Simulation summary

Crystal; Symmetry; Method; Electron effective mass [m0]
BiTiBaNaO6; F-43m, no. 216; revPBE; 0.34